Calculated properties

an O vacancy near the interface of amorphous Al2O3 on monolayer MoS2 (2.1 Å into the amorphous Al2O3 from interface 1, total charge 0, reaction: the O vacancy + H2 → 2 H on its cations) was studied in r2SCAN+rVV10 (remark: one path at one site in one model; may include a change elsewhere in the stack; only H's modes are counted; not checked against measurements), where its zero-point energy contribution to the forward reaction barrier for hydrogen (¹H) equals -0.074 eV, its zero-point vibrational energy (ZPVE) correction to the forward barrier height, deuterium case equals -0.052 eV, its zero-point energy correction to the reverse barrier for hydrogen equals -0.071 eV, its zero-point vibrational energy correction to the reverse activation barrier, deuterium isotope equals -0.051 eV, its ΔE<sub>ZPE</sub> (reaction, H) equals -0.002 eV and its ZPE(final state) − ZPE(initial state), D isotope equals -0.001 eV. Within r2SCAN+rVV10, the reaction Zn(C2H5)2(g) + H* → ZnC2H5* + C2H6(g) (exchange with a surface group; the molecule's C atom bonds to the surface group's H atom, and the rest of the molecule stays on the surface) at a surface N atom on H-covered AlN(000-1) (H on three top atoms in four, 1.00 nm² cell) is found to have a saddle-point distance R(C···H) of the bond formed in the reaction of 1.38 Å, a TS bond length of the scissile Zn-C bond of 2.29 Å, a TS bond length of the scissile N-H bond of 1.40 Å and a lower bound for the imaginary frequency ν‡ at the saddle point of 1285 1/cm. Within harmonic transition-state theory on optB88-vdW//rev-vdW-DF2, the reaction Al(C2H5)3* → Al(C2H5)2* + C2H5* on Al-terminated Ni2Al3(10-11) (remark: the same calculation in rev-vdW-DF2 missed its lab check on barriers; no saddle, as the path falls straight to the products; a reactant or product has no intact minimum) is found to have a log10 of the reverse rate constant in s⁻¹ at 300 °C, per site at unit coverages of 7.0. A surface O atom (bonded to 3 Hf, and to Nb of the adsorbate; 0.4 Å below the adsorbate-free surface's top heavy atom) beside reacted NbCl5 (split into Cl4Nb (on Hf and O) and Cl (on Hf)) on pristine monoclinic HfO<sub>2</sub>(-111) (adsorbed at a surface density of 0.76 × 10¹⁴ per cm²) was studied in HSE06 ΔSCF on r2SCAN+rVV10 geometries (remark: its lab check passed, but had no case like this; other products may be lower), where its binding energy E<sub>b</sub> of the oxygen 1s level with respect to the vacuum level of the surface without adsorbates (calibrated to one measured line) equals 535.95 eV and its O 1s binding energy shift relative to the substrate peak equals 0.46 eV.